Mo2W2S5Se3 (Cm, No. 8), [001]–[010] shear strain: +6.75% | HSE06@PBE | calculated band gap: 1.32 eV